Relaxed structures from a DFT study of F on O's site next to F on O's site in Al2O3 (C2/m)

They can include metastable forms and reference structures, such as a clean host or a free molecule. Learned potentials proposed many of the starting structures, and made any amorphous part.

A periodic cell (Al76F2O112, charge -1, net moment 1 μB), relaxed in DD-r2SCAN (33.2% exact exchange):
190
Lattice="1.3586 11.5454 -5.41 -10.3475 5.7727 -5.41 3.1359 7.2159 10.82" pbc="T T T"
Al -8.34 14.427 -9.22
Al -8.33 17.309 -9.22
O -7.936 11.554 -7.511
O -7.946 14.445 -7.529
O -7.957 17.346 -7.525
Al -5.147 12.983 -7.014
Al -5.144 15.875 -7.002
O -4.222 11.538 -6.721
O -4.217 14.426 -6.748
Al -8.241 10.111 -6.386
Al -8.241 13.005 -6.391
Al -2.396 14.428 -6.425
Al -8.246 15.896 -6.4
O -6.428 10.104 -5.765
O -0.578 11.538 -5.777
O -6.423 12.997 -5.777
O -6.443 15.881 -5.791
O -6.456 18.773 -5.782
O -8.399 11.549 -5.051
O -2.552 12.971 -5.065
O -8.388 14.448 -5.062
O -2.514 15.807 -5.136
O -8.394 8.652 -5.044
O -2.561 10.105 -5.046
Al -6.592 5.769 -4.415
Al -6.588 8.66 -4.415
Al -0.746 10.101 -4.424
Al -6.583 11.557 -4.424
Al -0.734 12.957 -4.443
Al -6.552 14.457 -4.426
Al -6.61 17.328 -4.419
Al -6.566 20.186 -4.416
O -4.765 8.669 -4.097
O 1.082 10.098 -4.1
O -4.761 11.569 -4.098
O 1.096 12.976 -4.114
O -4.727 14.486 -4.107
O -4.846 17.318 -4.14
Al -3.836 7.222 -3.822
Al -3.841 10.12 -3.809
Al -3.829 13.027 -3.808
Al -3.759 15.963 -3.768
O -1.046 14.409 -3.382
F -2.631 17.307 -3.391
O -6.904 4.329 -3.29
O -6.906 7.215 -3.289
O -1.053 8.663 -3.305
O -6.901 10.108 -3.3
O -1.05 11.543 -3.297
O -6.891 13.003 -3.309
O -6.932 15.871 -3.29
O -6.932 18.768 -3.282
O -6.893 21.639 -3.293
O -3.416 4.336 -2.148
O -3.412 7.214 -2.142
O -3.447 10.101 -2.117
O -3.458 12.971 -2.106
O -3.622 15.786 -2.017
O -3.583 18.841 -2.022
Al -0.644 5.786 -1.623
Al -6.52 7.212 -1.586
Al -0.625 8.701 -1.624
Al -6.522 10.095 -1.601
Al -0.657 11.621 -1.597
Al -6.54 12.967 -1.604
Al -0.748 14.604 -1.638
Al -6.495 15.864 -1.602
Al -6.497 18.771 -1.598
Al -6.527 21.665 -1.597
Al -0.478 17.02 -1.403
O 0.279 4.34 -1.327
O -5.568 5.775 -1.33
O 0.276 7.234 -1.336
O -5.585 8.657 -1.334
O 0.276 10.156 -1.323
O -5.594 11.533 -1.314
O 0.229 13.101 -1.336
O -5.633 14.392 -1.265
O -5.609 17.32 -1.271
O -5.622 20.237 -1.265
Al -3.748 5.773 -1.01
Al -3.762 8.657 -1.003
Al -3.764 11.536 -0.981
Al 2.061 13.027 -0.987
Al -3.761 17.313 -0.974
Al -3.805 14.391 -0.937
Al -3.791 20.229 -0.945
O -1.905 2.857 -0.422
O -1.903 8.691 -0.391
O -7.79 10.099 -0.355
O -1.939 11.544 -0.357
O -7.798 12.981 -0.35
O -1.913 5.772 -0.349
O -1.988 14.383 -0.31
O -1.948 17.335 -0.32
O -3.868 7.28 0.282
O -3.906 10.096 0.366
O 1.925 11.558 0.357
O -3.939 12.957 0.381
O 1.945 14.43 0.372
O -3.932 15.87 0.424
O -3.926 18.768 0.418
O -3.918 21.654 0.375
Al -2.04 4.23 0.867
Al -2.019 7.296 0.873
Al -2.091 10.111 0.985
Al -7.942 11.542 1.001
Al -2.103 12.989 0.988
Al -2.131 15.865 0.995
Al -2.11 18.746 0.988
O -0.209 7.252 1.247
O -0.233 4.301 1.269
O -6.092 8.6 1.313
O -0.264 10.099 1.315
O -6.124 11.517 1.326
O -0.276 12.983 1.32
O -6.134 14.423 1.341
O -0.275 15.88 1.277
O -6.145 17.317 1.341
O -0.277 18.76 1.326
O -6.14 20.202 1.331
Al 0.676 2.864 1.601
Al 0.661 5.776 1.594
Al -5.115 7.123 1.638
Al 0.703 8.678 1.6
Al -5.196 10.059 1.606
Al 0.655 11.548 1.6
Al -5.211 12.97 1.614
Al 0.651 14.431 1.583
Al -5.213 15.873 1.623
Al 0.659 17.321 1.604
Al -5.208 18.757 1.619
F -1.876 5.805 2.098
O -2.391 8.611 2.098
O -2.405 11.532 2.12
O -2.411 14.42 2.141
O -2.409 17.308 2.14
O -2.408 20.204 2.118
O 1.057 2.906 3.291
O 1.107 5.792 3.276
O 1.05 8.644 3.302
O -4.808 10.11 3.305
O 1.039 11.532 3.294
O -4.796 12.987 3.303
O 1.033 14.433 3.285
O -4.804 15.88 3.313
O 1.046 17.311 3.298
O 1.052 20.195 3.284
Al -2.026 8.567 3.813
Al -2.014 11.505 3.814
Al -2.008 14.41 3.823
Al -2.012 17.308 3.82
O -1.093 7.125 4.111
O -1.101 10.044 4.087
O -6.94 11.552 4.105
O -1.088 12.959 4.103
O -6.919 14.432 4.095
O -1.086 15.862 4.106
Al 0.741 4.349 4.432
Al 0.729 7.202 4.431
Al 0.731 10.086 4.419
Al -5.11 11.546 4.423
Al 0.74 12.981 4.41
Al -5.1 14.431 4.43
Al 0.734 15.87 4.423
Al 0.733 18.761 4.423
O 2.55 10.097 5.042
O 2.546 12.991 5.042
O 2.54 15.883 5.047
O -3.302 8.658 5.058
O -3.295 11.539 5.053
O -3.291 14.426 5.056
O 0.615 5.809 5.82
O 0.576 8.656 5.771
O 0.576 11.539 5.758
O -5.267 12.984 5.778
O 0.577 14.431 5.763
Al 2.398 8.651 6.384
Al -3.452 10.094 6.398
Al 2.392 11.541 6.377
Al 2.391 14.429 6.388
O -1.629 10.106 6.72
O -1.632 12.994 6.717
Al -0.707 8.657 7.002
Al -0.7 11.55 6.992
O 2.098 7.221 7.537
O 2.083 10.098 7.507
O 2.073 12.987 7.514
Al 2.488 7.224 9.225
Al 2.514 10.1 9.183

A periodic cell (Al76F2O112, charge +2), relaxed in r2SCAN:
190
Lattice="1.3651 11.64 -5.4524 -10.4439 5.82 -5.4524 3.1743 7.275 10.9047" pbc="T T T"
Al -8.417 14.56 -9.29
Al -8.417 17.465 -9.291
O -8.023 11.643 -7.569
O -8.021 14.551 -7.58
O -8.012 17.464 -7.583
Al -5.22 16.009 -7.072
Al -5.203 13.102 -7.045
O -4.269 11.641 -6.782
O -4.264 14.565 -6.755
Al -2.425 14.519 -6.494
Al -8.334 16.01 -6.452
Al -8.326 10.183 -6.44
Al -8.332 13.099 -6.441
O -6.498 10.188 -5.814
O -0.594 11.64 -5.818
O -6.5 13.101 -5.807
O -6.497 16.003 -5.808
O -6.498 18.913 -5.811
O -8.493 8.738 -5.085
O -2.583 10.185 -5.097
O -8.492 11.642 -5.079
O -2.581 13.106 -5.093
O -8.502 14.544 -5.081
O -2.543 16.027 -5.071
Al -6.655 5.826 -4.452
Al -0.753 10.178 -4.464
Al -6.652 11.638 -4.45
Al -0.755 13.06 -4.46
Al -6.68 14.542 -4.453
Al -6.679 17.465 -4.457
Al -6.656 20.369 -4.453
Al -6.652 8.73 -4.45
O -4.81 8.724 -4.124
O 1.085 10.192 -4.126
O -4.808 11.641 -4.125
O 1.079 13.103 -4.126
O -4.816 14.537 -4.11
O -4.817 17.469 -4.11
Al -3.928 16.001 -3.993
Al -3.874 10.18 -3.853
Al -3.871 7.271 -3.839
Al -3.863 13.083 -3.832
O -6.977 4.37 -3.319
O -6.969 7.276 -3.314
O -1.077 8.729 -3.33
O -6.966 10.186 -3.315
O -1.085 11.637 -3.317
O -6.97 13.095 -3.314
O -1.081 14.57 -3.338
O -6.968 16.004 -3.321
O -6.972 18.913 -3.318
O -6.973 21.821 -3.32
F -3.438 16.025 -2.25
O -3.463 4.366 -2.123
O -3.468 7.268 -2.119
O -3.47 10.185 -2.143
O -3.474 13.108 -2.115
O -3.46 18.895 -2.113
Al -0.661 5.818 -1.608
Al -6.574 7.273 -1.607
Al -0.648 8.738 -1.64
Al -6.562 10.186 -1.61
Al -0.669 11.638 -1.612
Al -6.556 13.096 -1.614
Al -0.664 14.538 -1.628
Al -6.58 16.005 -1.615
Al -6.572 18.915 -1.614
Al -6.568 21.819 -1.612
Al -0.613 17.464 -1.458
O 0.266 4.361 -1.309
O -5.633 5.814 -1.298
O 0.261 7.276 -1.306
O -5.627 8.725 -1.314
O 0.272 10.19 -1.325
O -5.619 11.642 -1.32
O 0.268 13.095 -1.33
O -5.596 14.566 -1.349
O 0.276 15.996 -1.341
O -5.605 17.45 -1.347
O -5.62 20.362 -1.325
Al -3.796 5.822 -1.004
Al -3.799 8.743 -1.021
Al -3.786 11.615 -1.002
Al 2.115 13.096 -0.998
Al -3.786 20.404 -0.991
Al -3.825 14.44 -0.878
Al -3.84 17.572 -0.873
O -1.95 2.891 -0.401
O -1.954 8.744 -0.395
O -7.855 10.185 -0.363
O -1.964 11.647 -0.36
O -7.848 13.101 -0.37
O -1.988 14.579 -0.404
O -1.998 17.438 -0.38
O -1.942 5.816 -0.298
O -3.964 16.008 0.299
O -3.918 7.246 0.405
O -3.943 10.177 0.361
O 1.948 11.639 0.365
O -3.952 13.081 0.396
O 1.957 14.552 0.36
O -3.956 18.934 0.402
O -3.947 21.825 0.367
Al -2.066 4.253 0.874
Al -2.081 7.384 0.88
Al -2.12 10.21 1.003
Al -8.016 11.635 1.001
Al -2.107 13.081 1.022
Al -2.11 16.003 1.005
Al -2.116 18.946 1.042
O -0.301 4.375 1.348
O -6.174 8.73 1.331
O -0.287 10.183 1.321
O -6.178 11.635 1.326
O -0.279 13.1 1.315
O -6.167 14.549 1.307
O -0.273 16.011 1.3
O -6.172 17.464 1.311
O -0.277 18.9 1.304
O -6.188 20.382 1.329
O -0.31 7.259 1.35
Al 0.666 2.91 1.616
Al 0.674 5.82 1.617
Al -5.242 7.287 1.63
Al 0.65 8.728 1.616
Al -5.237 10.187 1.613
Al 0.656 11.639 1.611
Al -5.258 13.087 1.641
Al 0.668 14.551 1.609
Al -5.245 16.007 1.61
Al 0.679 17.456 1.621
Al -5.269 18.93 1.642
O -2.432 8.717 2.116
O -2.436 11.64 2.144
O -2.438 14.556 2.12
O -2.443 17.459 2.124
O -2.427 20.387 2.15
F -2.468 5.8 2.252
O 1.066 2.912 3.32
O 1.062 5.82 3.322
O 1.064 8.729 3.315
O -4.821 10.188 3.319
O 1.06 11.639 3.316
O -4.829 13.095 3.331
O 1.063 14.549 3.315
O -4.841 16.008 3.314
O 1.071 17.454 3.32
O 1.06 20.352 3.304
Al -2.043 8.742 3.833
Al -2.035 14.554 3.84
Al -2.036 17.46 3.841
Al -2.032 11.645 3.854
O -1.09 7.288 4.111
O -1.098 10.184 4.126
O -6.991 11.633 4.127
O -1.096 13.101 4.125
O -6.988 14.538 4.124
O -1.094 16.007 4.117
Al 0.747 18.9 4.45
Al 0.773 4.359 4.458
Al 0.774 7.282 4.454
Al 0.746 10.187 4.451
Al -5.153 11.647 4.465
Al 0.746 13.095 4.451
Al -5.15 14.55 4.463
Al 0.749 15.998 4.453
O -3.325 8.719 5.094
O 2.586 10.183 5.081
O -3.323 11.64 5.098
O 2.587 13.087 5.086
O -3.324 14.556 5.091
O 2.582 16 5.084
O 0.59 5.822 5.809
O 0.594 8.724 5.808
O 0.592 11.636 5.815
O -5.314 13.1 5.822
O 0.592 14.544 5.815
Al 2.426 8.726 6.442
Al 2.42 11.642 6.442
Al 2.419 14.55 6.443
Al -3.478 10.2 6.456
O -1.637 10.184 6.784
O -1.638 13.092 6.789
Al -0.703 8.723 7.047
Al -0.696 11.639 7.065
O 2.115 7.274 7.581
O 2.117 10.182 7.571
O 2.109 13.092 7.592
Al 2.511 7.265 9.292
Al 2.537 10.17 9.264

A periodic cell (Al76F2O112), relaxed in r2SCAN:
190
Lattice="1.3651 11.64 -5.4524 -10.4439 5.82 -5.4524 3.1743 7.275 10.9047" pbc="T T T"
Al -8.43 14.557 -9.282
Al -8.423 17.46 -9.29
O -8.006 11.644 -7.562
O -8.016 14.549 -7.583
O -8.02 17.461 -7.585
Al -5.199 13.097 -7.061
Al -5.206 16.002 -7.065
O -4.269 11.635 -6.787
O -4.261 14.551 -6.789
Al -2.411 14.549 -6.476
Al -8.33 16.004 -6.452
Al -8.32 10.187 -6.437
Al -8.326 13.102 -6.432
O -6.487 10.185 -5.825
O -0.598 11.64 -5.817
O -6.486 13.1 -5.811
O -6.506 15.996 -5.827
O -6.512 18.915 -5.826
O -2.556 15.946 -5.19
O -8.473 8.723 -5.091
O -2.591 10.187 -5.092
O -8.477 11.639 -5.08
O -2.584 13.09 -5.088
O -8.477 14.552 -5.09
Al -6.654 5.823 -4.452
Al -6.642 8.726 -4.456
Al -0.763 10.187 -4.454
Al -6.645 11.64 -4.457
Al -0.759 13.094 -4.462
Al -6.639 14.559 -4.457
Al -6.693 17.46 -4.454
Al -6.631 20.351 -4.453
O -4.912 17.454 -4.165
O -4.807 8.728 -4.134
O 1.079 10.189 -4.125
O -4.806 11.648 -4.126
O 1.084 13.097 -4.122
O -4.784 14.588 -4.12
Al -3.841 16.076 -3.944
Al -3.872 7.273 -3.847
Al -3.877 10.186 -3.839
Al -3.872 13.109 -3.829
O -6.973 4.37 -3.319
O -6.965 7.274 -3.316
O -1.073 8.732 -3.318
O -6.962 10.181 -3.325
O -1.077 11.645 -3.317
O -6.956 13.097 -3.324
O -1.098 14.569 -3.32
O -6.998 15.992 -3.312
F -2.747 17.331 -3.28
O -6.997 18.915 -3.309
O -6.966 21.814 -3.322
O -3.436 4.363 -2.168
O -3.451 7.264 -2.146
O -3.472 10.16 -2.131
O -3.506 13.062 -2.106
F -3.644 15.739 -2.106
O -3.617 19.033 -2.026
Al -0.653 5.821 -1.619
Al -6.567 7.265 -1.601
Al -0.662 8.732 -1.612
Al -6.573 10.165 -1.613
Al -0.669 11.644 -1.61
Al -6.591 13.068 -1.613
Al -0.663 14.564 -1.611
Al -6.577 15.989 -1.612
Al -6.551 18.921 -1.616
Al -6.596 21.844 -1.611
O 0.286 4.367 -1.332
O -5.618 5.81 -1.332
O 0.278 7.276 -1.328
O -5.626 8.718 -1.329
O 0.272 10.19 -1.326
O -5.64 11.622 -1.318
O 0.266 13.103 -1.328
O -5.662 14.52 -1.295
O 0.275 16.014 -1.328
O -5.606 17.438 -1.337
O -5.675 20.403 -1.275
Al -3.771 5.811 -1.023
Al -3.785 8.701 -0.983
Al -3.798 11.587 -0.994
Al 2.113 13.101 -1
Al -3.831 20.455 -0.963
Al -3.858 14.417 -0.881
Al -3.823 17.603 -0.869
O -1.989 17.437 -0.481
O -1.932 2.894 -0.369
O -1.941 8.731 -0.356
O -7.859 10.173 -0.363
O -1.962 11.637 -0.359
O -7.868 13.084 -0.357
O -1.991 14.542 -0.388
O -1.938 5.809 -0.35
O -3.924 7.29 0.338
O -3.963 16.008 0.337
O -3.948 10.177 0.371
O 1.945 11.638 0.363
O -3.963 13.063 0.404
O 1.958 14.546 0.362
O -3.956 18.934 0.443
O -3.958 21.843 0.38
Al -2.103 16.006 0.947
Al -2.064 4.353 0.969
Al -2.072 7.273 1.011
Al -2.114 10.176 1.002
Al -8.024 11.627 0.998
Al -2.107 13.079 1.013
Al -2.102 18.94 0.997
O -0.237 4.346 1.299
O -0.233 7.292 1.306
O -6.153 8.668 1.335
O -0.271 10.182 1.33
O -6.184 11.611 1.329
O -0.274 13.098 1.32
O -6.172 14.541 1.331
O -0.277 15.997 1.303
O -6.173 17.46 1.321
O -0.276 18.92 1.316
O -6.191 20.376 1.342
Al 0.687 2.895 1.613
Al 0.668 5.819 1.616
Al 0.691 8.743 1.621
Al -5.25 10.143 1.617
Al 0.658 11.641 1.614
Al -5.269 13.068 1.64
Al 0.672 14.551 1.607
Al -5.24 16.002 1.616
Al 0.652 17.457 1.593
Al -5.183 7.18 1.671
Al -5.267 18.924 1.656
O -2.437 8.728 2.145
O -2.424 11.633 2.14
O -2.433 14.554 2.113
O -2.409 17.457 2.094
O -2.426 20.38 2.14
O 1.07 2.91 3.319
O 1.072 5.817 3.322
O 1.077 8.728 3.33
O -4.853 10.22 3.329
O 1.061 11.636 3.318
O -4.837 13.102 3.331
O 1.062 14.553 3.317
O -4.828 16.011 3.319
O 1.056 17.458 3.307
O 1.07 20.363 3.315
Al -2.004 5.83 3.602
Al -2.029 11.632 3.848
Al -2.032 14.547 3.825
Al -2.032 17.457 3.816
Al -2.035 8.715 3.857
O -1.086 7.271 4.146
O -1.094 10.176 4.136
O -7.006 11.65 4.136
O -1.092 13.093 4.12
O -6.986 14.55 4.129
O -1.097 16.003 4.116
Al 0.755 13.094 4.448
Al 0.741 16.007 4.449
Al 0.745 4.362 4.461
Al 0.742 7.269 4.462
Al 0.749 10.182 4.456
Al -5.162 11.662 4.464
Al -5.147 14.557 4.46
Al 0.744 18.911 4.454
O -3.334 8.745 5.104
O 2.586 10.186 5.091
O -3.325 11.643 5.093
O 2.591 13.086 5.082
O -3.317 14.548 5.084
O 2.564 16.017 5.091
O 0.596 5.814 5.822
O 0.597 8.732 5.824
O 0.596 11.639 5.808
O -5.316 13.101 5.824
O 0.593 14.544 5.811
Al 2.424 8.724 6.449
Al 2.425 11.638 6.442
Al 2.418 14.553 6.445
Al -3.477 10.194 6.458
O -1.637 10.187 6.775
O -1.639 13.096 6.769
Al -0.698 11.642 7.046
Al -0.7 8.731 7.061
O 2.117 7.272 7.588
O 2.121 10.182 7.581
O 2.118 13.093 7.58
Al 2.505 7.284 9.297
Al 2.526 10.185 9.286

A periodic cell (Al76F2O112, charge -1, net moment 1 μB), relaxed in r2SCAN:
190
Lattice="1.3651 11.64 -5.4524 -10.4439 5.82 -5.4524 3.1743 7.275 10.9047" pbc="T T T"
Al -8.424 14.545 -9.292
Al -8.414 17.451 -9.292
O -8.014 11.648 -7.571
O -8.024 14.563 -7.589
O -8.034 17.487 -7.584
Al -5.198 13.09 -7.069
Al -5.196 16.005 -7.057
O -4.266 11.633 -6.772
O -4.262 14.545 -6.8
Al -2.425 14.547 -6.478
Al -8.325 16.026 -6.452
Al -8.32 10.193 -6.438
Al -8.32 13.111 -6.442
O -6.491 10.186 -5.811
O -0.589 11.632 -5.823
O -6.486 13.103 -5.822
O -6.506 16.01 -5.836
O -6.519 18.927 -5.827
O -2.542 15.935 -5.178
O -8.472 8.722 -5.083
O -2.587 10.188 -5.085
O -8.478 11.643 -5.09
O -2.579 13.077 -5.104
O -8.467 14.566 -5.1
Al -0.757 10.184 -4.457
Al -6.645 11.652 -4.456
Al -0.745 13.063 -4.475
Al -6.614 14.575 -4.458
Al -6.671 17.47 -4.451
Al -6.654 5.816 -4.448
Al -6.65 8.731 -4.448
Al -6.627 20.352 -4.449
O -4.893 17.46 -4.172
O -4.811 8.739 -4.13
O 1.087 10.181 -4.132
O -4.807 11.663 -4.131
O 1.101 13.082 -4.147
O -4.774 14.604 -4.138
Al -3.876 7.281 -3.853
Al -3.88 10.203 -3.84
Al -3.869 13.133 -3.838
Al -3.797 16.093 -3.799
O -1.056 14.528 -3.407
F -2.657 17.45 -3.42
O -6.967 4.365 -3.315
O -6.969 7.274 -3.314
O -1.064 8.734 -3.33
O -6.965 10.191 -3.324
O -1.062 11.637 -3.321
O -6.954 13.109 -3.334
O -6.995 16.001 -3.315
O -6.995 18.921 -3.306
O -6.957 21.817 -3.317
O -3.449 4.371 -2.167
O -3.445 7.273 -2.161
O -3.48 10.184 -2.134
O -3.49 13.077 -2.123
O -3.654 15.915 -2.033
O -3.616 18.996 -2.038
Al -0.65 5.833 -1.635
Al -6.577 7.272 -1.598
Al -0.63 8.772 -1.636
Al -6.58 10.178 -1.613
Al -0.663 11.716 -1.609
Al -6.597 13.073 -1.616
Al -0.753 14.725 -1.65
Al -6.552 15.994 -1.614
Al -6.554 18.925 -1.61
Al -6.584 21.842 -1.609
Al -0.48 17.157 -1.408
O 0.28 4.376 -1.337
O -5.618 5.822 -1.34
O 0.277 7.293 -1.346
O -5.635 8.729 -1.344
O 0.278 10.239 -1.333
O -5.644 11.628 -1.323
O 0.23 13.208 -1.345
O -5.683 14.51 -1.275
O -5.658 17.462 -1.281
O -5.672 20.402 -1.275
Al -3.783 5.82 -1.021
Al -3.797 8.728 -1.014
Al -3.798 11.63 -0.991
Al 2.078 13.133 -0.996
Al -3.794 17.455 -0.984
Al -3.825 20.395 -0.954
Al -3.839 14.509 -0.946
O -1.923 2.88 -0.427
O -1.932 5.82 -0.352
O -1.92 8.763 -0.395
O -7.86 10.183 -0.358
O -1.957 11.639 -0.361
O -7.868 13.088 -0.354
O -2.006 14.501 -0.312
O -1.965 17.475 -0.321
O -3.902 7.342 0.283
O -3.94 10.18 0.369
O 1.943 11.652 0.36
O -3.973 13.064 0.384
O 1.963 14.546 0.376
O -3.966 16 0.428
O -3.959 18.921 0.422
O -3.951 21.831 0.378
Al -2.056 4.263 0.873
Al -2.036 7.358 0.879
Al -2.109 10.195 0.994
Al -8.01 11.637 1.011
Al -2.119 13.096 0.998
Al -2.15 15.995 1.006
Al -2.127 18.9 0.999
O -0.234 4.336 1.278
O -0.212 7.311 1.257
O -6.145 8.671 1.323
O -0.266 10.182 1.325
O -6.177 11.612 1.335
O -0.277 13.09 1.33
O -0.275 16.01 1.285
O -6.198 17.459 1.35
O -0.279 18.914 1.337
O -6.192 20.367 1.34
O -6.186 14.542 1.35
Al 0.681 2.887 1.613
Al 0.666 5.823 1.605
Al 0.708 8.749 1.612
Al -5.242 10.142 1.618
Al 0.661 11.642 1.612
Al -5.257 13.077 1.626
Al 0.657 14.549 1.595
Al -5.259 16.003 1.636
Al 0.665 17.464 1.616
Al -5.254 18.911 1.632
Al -5.16 7.182 1.65
F -1.889 5.849 2.118
O -2.41 8.682 2.115
O -2.424 11.627 2.138
O -2.427 20.37 2.136
O -2.43 14.538 2.159
O -2.427 17.45 2.158
O 1.069 2.929 3.316
O 1.117 5.84 3.3
O 1.061 8.715 3.326
O -4.847 10.193 3.33
O 1.051 11.626 3.319
O -4.835 13.094 3.328
O 1.045 14.551 3.31
O -4.844 16.01 3.338
O 1.057 17.453 3.324
O 1.064 20.361 3.309
Al -2.039 8.637 3.844
Al -2.026 11.599 3.845
Al -2.021 14.529 3.853
Al -2.024 17.45 3.852
O -1.098 7.184 4.145
O -1.107 10.126 4.119
O -6.996 11.647 4.138
O -1.093 13.065 4.135
O -6.976 14.55 4.128
O -1.091 15.992 4.139
Al 0.75 13.087 4.442
Al 0.752 4.384 4.464
Al 0.739 7.261 4.465
Al 0.742 10.169 4.452
Al -5.15 11.641 4.456
Al -5.14 14.549 4.463
Al 0.744 16 4.456
Al 0.743 18.915 4.457
O -3.326 8.729 5.098
O 2.577 10.18 5.081
O -3.32 11.633 5.092
O 2.573 13.098 5.081
O -3.316 14.544 5.095
O 2.567 16.014 5.087
O 0.587 8.728 5.817
O 0.588 11.634 5.804
O -5.307 13.09 5.823
O 0.589 14.55 5.808
O 0.627 5.859 5.868
Al 2.425 8.723 6.436
Al 2.42 11.635 6.428
Al 2.419 14.548 6.439
Al -3.476 10.176 6.45
O -1.637 10.189 6.771
O -1.64 13.101 6.769
Al -0.701 11.645 7.046
Al -0.707 8.728 7.057
O 2.125 7.281 7.597
O 2.11 10.181 7.567
O 2.1 13.094 7.573
Al 2.521 7.283 9.298
Al 2.547 10.182 9.254
